AlBe2Te2Cl3 [C2] by perturbation theory for the dielectric response (r2SCAN) → high-frequency dielectric constant ε_∞ used in the polaron model 4.07
rubidium phosphide Rb2P3 [Fmmm] by perturbation theory for the dielectric response (r2SCAN) → high-frequency dielectric constant ε_∞ used in the polaron model 4.43
cesium yttrium zinc telluride CsYZnTe3 [Cmcm] by perturbation theory for the dielectric response (r2SCAN) → high-frequency dielectric constant ε_∞ used in the polaron model 6.07
indium bromide InBr3 [R-3c] by perturbation theory for the dielectric response (r2SCAN) → high-frequency dielectric constant ε_∞ used in the polaron model 4.82
thallium chloride TlCl [Pm-3m] by perturbation theory for the dielectric response (r2SCAN) → high-frequency dielectric constant ε_∞ used in the polaron model 5.11
zincblende MgSe by perturbation theory for the dielectric response (r2SCAN) → high-frequency dielectric constant ε_∞ used in the polaron model 4.24
magnesium zirconium nitride MgZrN2 [I4_1/amd] by r2SCAN meta-GGA → high-frequency dielectric constant ε_∞ used in the polaron model 8.04, static dielectric constant used in the polaron calculation 51.2
LiBaP [P63/mmc] by perturbation theory for the dielectric response (r2SCAN) → high-frequency dielectric constant ε_∞ used in the polaron model 7.47
sodium indium bromide NaInBr2 [Cmcm] by perturbation theory for the dielectric response (r2SCAN) → high-frequency dielectric constant ε_∞ used in the polaron model 5.12
NbOCl2 [C2] by perturbation theory for the dielectric response (r2SCAN) → high-frequency dielectric constant ε_∞ used in the polaron model 4.85
sphalerite ZnTe by perturbation theory for the dielectric response (r2SCAN) → high-frequency dielectric constant ε_∞ used in the polaron model 7.83
AlBe2AsSe2 [Imm2] by perturbation theory for the dielectric response (r2SCAN) → high-frequency dielectric constant ε_∞ used in the polaron model 6.43